Simulation summary

Formula; Symmetry; Functional; Remark; Result
LiN3; R-3m; r²SCAN; doubtful; orientationally averaged effective hole mass (harmonic average) 2.023 m_e
Al2BP2As; I-4m2; PBEsol; -; "orientationally averaged effective hole mass (harmonic average) 0.288 m_e; arithmetic mean of the Voigt and Reuss shear moduli 53.32 GPa; E_VRH 135.3 GPa; C11 175.9 GPa; C12 36.14 GPa"